HSE06 predicts that C on the O site (CO) in Ba$_{3}$Nb$_{2}$O$_{2}$(PO$_{4}$)$_{4}$ (space group P-1, No. 2) (lattice site 2i, frac. coords [0.05, 0.19, 0.22]) (remark: further charges may be stable) has a (+1/0) level relative to the valence band maximum of 3.24 eV, a (+1/0) level's depth below the conduction band minimum of 1.66 eV, a (0/-1) level relative to the valence band maximum of 3.53 eV, a (0/-1) level's depth below the conduction band minimum of 1.36 eV, a (-1/-2) level relative to the valence band maximum of 3.75 eV and a (-1/-2) level's depth below the conduction band minimum of 1.15 eV.
HSE06 predicts that Ga vacancy in Ga7AlP8 (space group F-43m) (site 4a at 0 0 0) (remark: further charges may be stable) has a (-1/-2) level relative to the valence band maximum of 1.04 eV, a (-1/-2) level's depth below the conduction band minimum of 1.23 eV, a (-2/-3) level relative to the valence band maximum of 1.27 eV and a (-2/-3) level's depth below the conduction band minimum of 1.00 eV.
HSE06 predicts that Si on the Ga site complexed with H in an interstitial position (Si$_\text{Ga}$–H$_\text{i}$) in gallium arsenide has a (+2/0) level relative to the valence band maximum of 0.24 eV and a (+2/0) level's depth below the conduction band minimum of 1.11 eV.
r²SCAN with HSE06 band edges predicts that Mg on the Al site (MgAl) in Ba$_{3}$Al(BO$_{3}$)$_{3}$ (space group R-3, No. 148) (3a site at (0, 0, 0)) (remark: further charges may be stable) has a (0/-1) level relative to the valence band maximum of 1.23 eV and a (0/-1) level's depth below the conduction band minimum of 5.11 eV.
r²SCAN with HSE06 band edges predicts that a Zn-on-Ga antisite defect (ZnGa) in defect chalcopyrite zinc thiogallate (space group I-4, No. 82) (Wyckoff site 2b, x = 0, y = 0, z = 0.5) (remark: further charges may be stable) has a (0/-1) level relative to the valence band maximum of 0.74 eV and a (0/-1) level's depth below the conduction band minimum of 2.80 eV.
HSE06 gives Mo on the vanadium site (Mo$_\text{V}$) in LaV$_{3}$O$_{9}$ (space group P2$_{1}$/m, No. 11) (4f position, fractional coordinates 0.44, 0.57, 0.3) a (+1/0) level relative to the valence band maximum of 3.28 eV and a (+1/0) level's depth below the conduction band minimum of 0.92 eV.
HSE06 gives Mg on the Al site (MgAl) in AgHg$_{2}$AlTe$_{4}$ (space group I-42m, No. 121) a (0/-1) level relative to the valence band maximum of 0.02 eV and a (0/-1) level's depth below the conduction band minimum of 0.95 eV.
r²SCAN with HSE06 band edges predicts that P on the Si site (PSi) in NaCaSiO$_{3}$(OH) (space group P2$_{1}$, No. 4) has a (+1/-1) level relative to the valence band maximum of 5.13 eV and a (+1/-1) level's depth below the conduction band minimum of 1.16 eV.
HSE06 predicts that In on the Hf site complexed with N on the O site (InHf–NO) in monoclinic hafnium oxide has a (+4/+3) level relative to the valence band maximum of 0.74 eV, a (+4/+3) level's depth below the conduction band minimum of 4.95 eV, a (+3/+1) level relative to the valence band maximum of 1.60 eV, a (+3/+1) level's depth below the conduction band minimum of 4.09 eV, a (+1/-2) level relative to the valence band maximum of 2.10 eV and a (+1/-2) level's depth below the conduction band minimum of 3.59 eV.
HSE06 predicts that an O self-interstitial (O$_\text{i}$) in hexagonal lanthanum oxide (space group P-3m1, No. 164) has a (+2/+1) level relative to the valence band maximum of 0.33 eV, a (+2/+1) level's depth below the conduction band minimum of 4.95 eV, a (+1/0) level relative to the valence band maximum of 0.54 eV, a (+1/0) level's depth below the conduction band minimum of 4.73 eV, a (0/-2) level relative to the valence band maximum of 2.27 eV and a (0/-2) level's depth below the conduction band minimum of 3.01 eV.
HSE06 predicts that Ti on Al's site next to Zr on Al's site in alpha-Al2O3 (space group R-3c) has a (+2/+1) level relative to the valence band maximum of 3.59 eV, a (+2/+1) level's depth below the conduction band minimum of 4.51 eV, a (+1/0) level relative to the valence band maximum of 5.04 eV, a (+1/0) level's depth below the conduction band minimum of 3.06 eV, a (0/-1) level relative to the valence band maximum of 6.40 eV and a (0/-1) level's depth below the conduction band minimum of 1.71 eV.
r²SCAN predicts that Be on the Ga site complexed with C on the O site (BeGa–CO) in β-gallium oxide (space group C2/m, No. 12) (remark: Be_Ga–C_O(+5) has rearranged away from the named sites; Be_Ga–C_O(+5) may not be converged) has a (+5/+3) level relative to the valence band maximum of 1.21 eV.